Q: What does HSE06 give for LuZn2In intermetallic (Fm-3m, #225)?
A: The compression modulus is 62 GPa.

Q: What does PET-MAD-S 1.6 (machine-learned potential) give for ordered AlP0.5Sb0.5 (Pmc21, #26) (under 2 GPa)?
A: The mean κ_lat (T = 300 K) is 29.10 W/(m K) and the κl,avg (300 K, no isotope scattering) is 29.55 W/(m K).

Q: What does PET-OMat-S (machine-learned potential) give for W3RuN4 (tungsten ruthenium nitride) (P3m1, #156)?
A: The Hill shear modulus is 68.72 GPa, the Hill-averaged Young's modulus is 189.7 GPa, the second-order elastic constant C11 is 322.6 GPa, the second-order elastic constant C12 is 181.5 GPa, the second-order elastic constant C13 is 222.8 GPa and the second-order elastic constant C33 is 609.9 GPa.

Q: What does GAM give for LaPdMnGe2 (I-4m2)?
A: The E_form is -0.50 eV per atom.

Task: estimate the PBEsol result for CrNi2Ag intermetallic (P4/mmm, #123) (under 10 GPa) (remark: without LO-TO splitting).
Answer: ω_max(Γ) 330 cm-1

Q: What does MACE-MPA-0 (machine-learned potential) give for Na4AuIBrCl (P2/m, #10) (uniaxial [001] strain of +1.6%)?
A: The volume is 28.7 Å3/atom.

Task: estimate the r²SCAN result for ZnCu7 intermetallic (Fm-3m, #225).
Answer: N(E) within ~0.2 eV of EF 0.298 states/eV per atom

Task: estimate the r²SCAN result for YAlO3 (yttrium aluminum oxide) (R-3c, #167) (+2.4% biaxial strain parallel to (0001)) (remark: without LO-TO splitting).
Answer: ω_max(Γ) 738 cm-1